rhombohedral Li<sub>2</sub>NbBiO<sub>6</sub>(11-20) surface (R-3) (7.8 Å film) was studied in HSE06@PBE, where its electron affinity (EA) equals 5.77 eV.
A film, in (001) orientation, of ordered Hf<sub>0.5</sub>Ti<sub>0.5</sub>O<sub>2</sub> (about 7 Å thick (on the ordered crystal's own axes)) was studied in TPSS, where its electron affinity (EA) equals 4.00 eV.
Within PBEsol, monoclinic ordered Sc<sub>0.75</sub>Al<sub>0.25</sub>N(0 1 0) surface (C2/m) (4.6 Å film) is found to have an electron affinity (EA) of 3.28 eV.
Within PBE, monoclinic In<sub>5</sub>GaAs<sub>6</sub>(0 1 0) surface (Cm) (13.0 Å film) is found to have an electron affinity (EA) of 4.33 eV.
Within PBE+D3(BJ), orthorhombic GaAl<sub>2</sub>P<sub>2</sub>As(0 1 0) surface (Imm2) (5.9 Å film) is found to have an electron affinity (EA) of 4.84 eV.
A sheet of Mo3SSe3Te2 was studied in revPBE (remark: doubtful), where its electron affinity (EA) equals 3.70 eV.
Within HSE06@PBE, a sheet of AlCl3 (C2/m) (1 layer) is found to have an electron affinity (EA) of 1.87 eV.
Within HSE06@PBE, monoclinic ordered Ge<sub>0.25</sub>Si<sub>0.75</sub>(1 0 0) surface (C2/m) (19.0 Å film, hydrogen-capped) is found to have an electron affinity (EA) of 3.59 eV.
thortveitite-type In<sub>2</sub>Ge<sub>2</sub>O<sub>7</sub>(1 1 0) surface (C2/m) (15.7 Å film) was studied in PBE0@PBE, where its electron affinity (EA) equals 5.05 eV.
orthorhombic Na<sub>3</sub>Ag<sub>2</sub>Cl<sub>5</sub>(0 1 0) surface (Immm) (8.3 Å film) was studied in PBE, where its electron affinity (EA) equals 2.98 eV.
Within PBEsol, trigonal Al<sub>2</sub>InGa<sub>3</sub>Sb<sub>6</sub>(10-10) surface (P31m) (19.7 Å film) is found to have an electron affinity (EA) of 4.02 eV.
Within PBE+D3(BJ), a two-dimensional crystal of monoclinic SbGaSe<sub>2</sub>Te (Cm) (1 layer) (remark: doubtful) is found to have an electron affinity (EA) of 4.29 eV.
tetragonal BaZnPF(1 0 0) surface (P4/nmm) (8.3 Å film) was studied in vdW-DF2, where its electron affinity (EA) equals 2.43 eV.
Within HSE06, the (001) surface of α-cristobalite SiO2 (P41212) (5.3 Å film) is found to have an electron affinity (EA) of 4.31 eV. When SiO2 (amorphous) is measured, the electron affinity is 0.9 eV (300 K, approximate).
Within PBE, a film, in (110) orientation, of CdTe (about 9 Å thick, with Se for the outermost Te) is found to have an electron affinity (EA) of 4.27 eV.
Within PBEsol, a two-dimensional crystal of monoclinic ordered Hf<sub>0.5</sub>Ti<sub>0.5</sub>S<sub>2</sub> (P2/m) (2 layers) is found to have an electron affinity (EA) of 5.95 eV.
Within PBE+D3(BJ), a two-dimensional crystal of trigonal CuI (P3m1) (1 layer) is found to have an electron affinity (EA) of 2.62 eV. Experiment gives CuI (F-43m) an electron affinity of 3 eV.
hexagonal RbLiO(11-20) surface (P6<sub>3</sub>/mmc) (5.1 Å film) was studied in HSE06@PBE, where its electron affinity (EA) equals 1.32 eV.
tetragonal NbN(1 1 0) surface (I4<sub>1</sub>md) (6.1 Å film) was studied in r2SCAN, where its electron affinity (EA) equals 2.63 eV.
The (001) surface of Ge2Si3 (C2/m) (10.6 Å film, hydrogen-capped) was studied in PBEsol, where its electron affinity (EA) equals 3.73 eV.
The (100) surface of CsCNS (Pnma) (8.2 Å film) was studied in PBE, where its electron affinity (EA) equals 1.43 eV.
Within r2SCAN+D3(BJ)-ATM, the (11-20) surface of CdZnSe2 (P3m1) (12.4 Å film) is found to have an electron affinity (EA) of 4.05 eV.
The I<sub>Br</sub> defect in a sheet of Ge<sub>2</sub>PBr (1 in 8) was studied in LDA (remark: doubtful), where its electron affinity (EA) equals 4.57 eV.
monoclinic HfO<sub>2</sub>(0 1 0) surface (P2<sub>1</sub>/c) (7.7 Å film) was studied in HSE06@PBE, where its electron affinity (EA) equals 1.59 eV. Measurements on HfO2 (phase not stated) find an electron affinity of 2.5 eV.
Within rev-vdW-DF2, a two-dimensional crystal of trigonal ordered In<sub>0.5</sub>Ga<sub>0.5</sub>Se (P-3m1) (3 layers) (remark: doubtful) is found to have an electron affinity (EA) of 5.00 eV.
Within HSEsol, trigonal In<sub>2</sub>AlP<sub>2</sub>As(11-20) surface (P3m1) (8.2 Å film) is found to have an electron affinity (EA) of 3.88 eV.
tetragonal ordered AlP<sub>0.5</sub>As<sub>0.5</sub>(1 0 0) surface (P-4m2) (17.9 Å film) was studied in PBE, where its electron affinity (EA) equals 4.44 eV.
Rh2O3(II)-type Al<sub>2</sub>O<sub>3</sub>(0 1 0) surface (9.6 Å film) was studied in r2SCAN, where its electron affinity (EA) equals 3.49 eV. Experiment gives Al2O3 (phase not stated) an electron affinity of 1.35 eV.
The (001) surface of beta-TaNO (P21/c) (10.3 Å film) was studied in PBEsol, where its electron affinity (EA) equals 5.18 eV.
Within PBE, the (11-20) surface of ScH2Cl (P6/mmm) (5.4 Å film) is found to have an electron affinity (EA) of 4.08 eV.
Within PBE, WZ InP(10-10) surface (14.3 Å film) is found to have an electron affinity (EA) of 4.01 eV. Experiment gives InP (F-43m) an electron affinity of 4.38 eV (p-type).
Within PBEsol, the (11-20) surface of NbGaC2 (P-3m1) (3.5 Å film) is found to have an electron affinity (EA) of 4.56 eV.